formula  space group  method  Ni-site bond length averaged over the 10 nearest neighbours [angstrom]
Pt3NiGeSi3  Pm  r²SCAN  2.596
monoclinic NiPdSi2  P2_1/m  PBEsol  2.523